DFT results

Experimentally, PbSe (Fm-3m) has an electron affinity of 4.2 eV.
Task: estimate the HSE12+SOC result for the (10-10) surface of PbSe in P63/mmc (10.9 Å film).
Answer: electron affinity (EA) 4.4 eV

Task: estimate the r²SCAN result for the (10-11) face of trigonal RaAs2O6 in P-31m (10.4 Å film).
Answer: electron affinity (EA) 3.3 eV

Task: estimate the HSEsol result for the (11-20) face of trigonal CsZnInCl6 in P312 (6.5 Å film).
Answer: electron affinity (EA) 3.5 eV

Q: What does HISS+SOC give for the (100) surface of Cs2HfCl4Br2 in C2/m (12.7 Å film)?
A: The electron affinity (EA) is 1.8 eV.

Task: estimate the r²SCAN+rVV10 result for a V_F⁰ center in a sheet of YFBr2 (36-atom cell).
Answer: electron affinity (EA) 3.5 eV

Task: estimate the HISS result for the (001) face of monoclinic NaAlSe2 in C2/m (11.3 Å film).
Answer: electron affinity (EA) 3.2 eV

Q: What does HISS give for a (101)-oriented film of CaCl2 (about 14 Å thick)?
A: The electron affinity (EA) is 1.7 eV.

Q: What does PBEsol give for the (110) face of M-YTaO4 (9.5 Å film)?
A: The electron affinity (EA) is 1.5 eV.

Task: estimate the HSEsol result for the (010) surface of CsLiCdO2 in P-1 (22.5 Å film).
Answer: electron affinity (EA) 1.8 eV

Q: What does r²SCAN+D3(BJ) give for a sheet of Pt3Sn2SeS9 in Cm (1 layer) (remark: doubtful)?
A: The electron affinity (EA) is 4.9 eV.

Q: What does PBEsol give for the (001) face of orthorhombic CoPSe in Pbca (11.1 Å film)?
A: The electron affinity (EA) is 4.6 eV.

Task: estimate the HSE06 result for the (100) face of tetragonal CuGa2AsTe2 in I-4m2 (10.4 Å film).
Answer: electron affinity (EA) 3.9 eV

Q: What does r²SCAN give for the (001) face of orthorhombic ZnGeO3 in Pnma (10.0 Å film)?
A: The electron affinity (EA) is 5.3 eV.

Q: What does HSE12 give for a nanosheet of rhombohedral Mg2SeI2 in R-3m (2 layers)?
A: The electron affinity (EA) is 3.1 eV.

Task: estimate the r²SCAN+D3(BJ) result for a nanosheet of monoclinic Hf2SnS5Se in Cm (2 layers) (remark: doubtful).
Answer: electron affinity (EA) 5.6 eV

Q: What does r²SCAN give for the (001) surface of Rb2ZrCl2I4 in C2/m (19.2 Å film)?
A: The electron affinity (EA) is 3.5 eV.

Task: estimate the HSE06+D3 result for a nanosheet of monoclinic ZrPt2Se5Te in Cm (3 layers) (remark: doubtful).
Answer: electron affinity (EA) 4.3 eV

Q: What does r²SCAN+D3(BJ) give for a nanosheet of rhombohedral HfZr3S8 in R-3m (3 layers)?
A: The electron affinity (EA) is 5.4 eV.

Q: What does HISS give for the (010) surface of SrHOBr in C2/m (4.2 Å film)?
A: The electron affinity (EA) is 1.4 eV.

Q: What does HISS give for the (100) surface of Li4CuNCl2 in Immm (9.0 Å film)?
A: The electron affinity (EA) is 2.6 eV.

Q: What does HSE06 give for the (100) face of orthorhombic Zn2NBr in Pna2_1 (9.3 Å film)?
A: The electron affinity (EA) is 3.5 eV.

Q: What does PBEsol give for the (100) face of monoclinic In6P5As in C2 (18.8 Å film)?
A: The electron affinity (EA) is 4.3 eV.

Q: What does HISS give for the (001) face of monoclinic Ba2In2O5 in C2/m (11.9 Å film)?
A: The electron affinity (EA) is 2.9 eV.

Task: estimate the SCAN+rVV10 result for the (010) face of orthorhombic CsRb4Br5 in Immm (10.4 Å film).
Answer: electron affinity (EA) 1.3 eV